{"compound": "gaseous Te(NHMe)(NEtMe)", "system": "name: (ethylmethylamido)(methylamido)tellurium", "method": "CCSD(T)//ωB97X-D3(BJ)", "remark": "not checked against measurements; the ion is at best metastable", "ionization energy (adiabatic) [eV]": 7.12}
{"compound": "a (001) superlattice of perovskite SrTiO3 and SrZrO3", "system": "2 and 2 cation planes in turn, stress-free, space group Pmc21, pseudocubic axes a ≤ b", "method": "GGA-PBEsol", "remark": "not checked against measurements", "cell length a [angstrom]": 4.016, "unit cell parameter b [angstrom]": 4.016, "c [angstrom]": 3.974, "V per formula unit [Å3]": 64.09, "mean bridging-anion bond angle between neighbouring octahedra [°]": 160.2, "maximum absolute deviation of the lattice angles α, β, γ from 90° [°]": 0.3}